## ordered Cd0.5Zn0.5Te in Cm, under biaxial strain of -1.5% in the (001) plane
bond-order (force field) results
mean atomic volume: 30.1 A^3/atom

## CuPt-ordered In2SbAs in R3m, +2.4% biaxial strain in the (0001) plane, other dimensions held
DFT (PBEsol) results
mean nearest-neighbour distance: 2.723 Å
minimum first-shell distance around Sb: 2.819 Å
longest Sb–neighbour distance in the first coordination sphere: 2.852 Å

## LiAgC12 in P6/mmm
DFT (PBE) results
remark: doubtful
length of lattice vector c: 11.62 Å
mean distance d_avg of the 18 nearest atoms from the Ag site: 4.198 Å

## W2Se3Te, sheet, +2.25% uniaxial strain in its plane, at right angles to a shortest lattice vector
PBE0@PBE results
computed min. direct gap: 2.398 eV

## Sn2CdTe3 in P-3m1
DFT (PBEsol) results
ΔEf: -0.29 eV/atom

## ordered Ge0.125Si0.875 in P-43m, uniaxial strain ε = -1% along [111]
GFN1-xTB (tight binding) results
mean atomic volume: 22.2 A^3/atom

## CuAu-ordered In0.5Ga0.5Sb in P-4m2
PET-OMAD-S (machine-learned potential) results
elastic stiffness constant C44: 29.56 GPa
Poisson's ratio from the Hill-averaged bulk and shear moduli: 0.274
theoretical Vickers hardness (Hv, empirical model): 3.401 GPa
longitudinal acoustic velocity (polycrystalline average): 3.583 km/s
vt (polycrystal): 1.998 km/s
θD^el: 209.7 K

## Hf3TaS3Se5, sheet, +2% biaxial strain in its plane
revPBE results
electronic DOS in a window of about ±0.2 eV centered on the Fermi energy: 0.308 states/eV per atom

## MoReSe4, 2D form, uniaxial Δa/a0 = +0.75%, with a the shortest lattice vector
DFT (PBE) results
work function φ: 4.28 eV

## Sc3Ta3Bi2 in Amm2, under an applied pressure of 2 GPa
DFT (PBE) results
mean atomic volume: 20.9 A^3/atom

## BaAg2S2 in P-3m1
HSE06@PBE results
computed min. direct gap: 2.013 eV

## Sc2AlN3 in I4/mmm
PET-OMat-S (machine-learned potential) results
mean atomic volume: 10.7 A^3/atom

## Zr3CN2 in Immm
DFT (PBE) results
volumetric mass density: 6.969 g/cm3
mean nearest-neighbour distance: 2.308 Å
lattice parameter a: 3.280 Å
lattice constant b: 4.627 Å
length of lattice vector c: 9.851 Å
mean distance d_avg of the 6 nearest atoms from the Zr site: 2.318 Å

## Y2CoIn8 in P4/mmm
DFT (PBEsol) results
mean atomic volume: 22.6 A^3/atom

## Fe3Co3Si2 in R3m, +1% biaxial strain in the (0001) plane, other dimensions held
DFT (LDA) results
electronic DOS in a window of about ±0.2 eV centered on the Fermi energy: 0.770 states/eV per atom
spin polarization near EF: -33.45 %
highest spin moment of any atom: 2.521 μ_B
elastic strain energy: 3.621 meV per atom
direction-averaged in-plane stress σip (positive for tension): 5.818 GPa

## ordered Ti3In0.5Al0.5C in P4/mmm
DFT (PBEsol) results
lattice parameter a: 4.170 Å
length of lattice vector c: 8.332 Å
volumetric mass density: 5.193 g/cm3
mean nearest-neighbour distance: 2.250 Å

## ordered Hf0.5Ti0.5NbSi2 in Pm, under biaxial strain of +1.5% in the (100) plane
DFT (r2SCAN) results
mean atomic volume: 15.9 A^3/atom

## double perovskite LiBa2ReO6 in Fm-3m
MACE-MPA-0 (machine-learned potential) results
ΔEf: -2.47 eV/atom

## SrGd2Nb2O9 in Cmc21
PBE+U results
computed E_CBM − E_VBM over the mesh k-points only (may exceed the true Eg, taken as 0 if below 0.1 eV): 2.58 eV

## YAlO3 (yttrium orthoaluminate) in R32, uniaxial strain ε = -1% along [0001]
SCAN results
elastic strain energy: 0.693 meV per atom
uniaxial normal stress (compression negative): -1.697 GPa

## cubic PbTiO3 in Pm-3m
PW91 results
computed min. direct gap: 1.663 eV

## Hf2Zr2Cr3Fe5 in P63/mmc
DFT (PBE) results
highest spin moment of any atom: 1.870 μ_B

## ordered InP0.5Sb0.5 in P-4m2
PBE+D3 results
remark: doubtful
elastic stiffness constant C44: 30.85 GPa
Poisson's ratio from the Hill-averaged bulk and shear moduli: 0.300
theoretical Vickers hardness (Hv, empirical model): 3.506 GPa
longitudinal acoustic velocity (polycrystalline average): 3.934 km/s
vt (polycrystal): 2.103 km/s
θD^el: 224.5 K

## Mo2Ti3N5 in I4/mmm
LAK results
computed band gap: 0.00 eV

## wurtzite aluminum arsenide, under biaxial strain of +3% in the (0001) plane, other dimensions fixed
PBE+D2 results
elastic strain energy: 21.40 meV per atom
direction-averaged in-plane stress σip (positive for tension): 4.761 GPa

## CsCl-type CuPd, under biaxial strain of +1% in the (001) plane
AM05 results
mean magnitude of the group velocity on the Fermi surface: 3.870 10⁵ m/s
elastic strain energy: 1.488 meV per atom
direction-averaged in-plane stress σip (positive for tension): 0.939 GPa

## InS in P63/mmc, started as P63/mmc
PBE+D3(BJ) results
computed band gap: 0.76 eV
measured: InS (orthorhombic, Pnnm): band gap = 2.07 eV (4.2 K)

## GeSc2Te4 in R-3m
DFT (LDA) results
effective mass of electrons: 0.77 m_e

## SnZnS2 in R3m
rev-vdW-DF2 results
lattice parameter a: 3.833 Å
length of lattice vector c: 23.25 Å
volumetric mass density: 4.180 g/cm3
mean nearest-neighbour distance: 2.439 Å
minimum first-shell distance around S: 2.261 Å
longest S–neighbour distance in the first coordination sphere: 2.617 Å

## Co2FeMg in Fm-3m
DFT (PBE) results
minimum optical phonon frequency ω_min at the Γ point (imaginary modes negative): 188.0 cm-1

## HfTaMoSi6 in P2, under biaxial strain of +3.6% in the (100) plane
DFT (PBEsol) results
longest Hf–neighbour distance in the first coordination sphere: 2.889 Å
out-of-plane strain ε⊥ for the (100) orientation: -1.461 %

## Tl2ClI in Amm2
DFT (LDA) results
direction-averaged hole mass mh (harmonic mean): 0.315 m_e